Calculated properties

crystal & system & functional & remark & transition-state energy (relative to the separated reactants) [eV] & shift of the transition-state energy by the inhibitor (inhibited less uninhibited surface, each at its best site) [eV] \\
\hline
bare TiN(100) & reaction Ru(dmbd)(CO)3 → Ru(CO)3* + dmbd* (Ru(dmbd)(CO)3 = tricarbonyl(2,3-dimethylbutadiene)ruthenium) at a full inhibitor layer of pyridine (bound by pyridine → C5H4N* + ½ H2; 4.5 per nm²), 1.78 nm² cell & r²SCAN+rVV10 & not checked against measurements; from a constrained structure, not a true saddle & 5.39 & 6.45 \\